Task: estimate the hybrid DFT (HSE06) result for 1T-Se$_2$W (P$\bar{3}$m1, no. 164).
Answer: computed energy band gap 0.00 eV
In the lab, Se2W (2H) shows a band gap of 1.2 eV (indirect, bulk, approximate).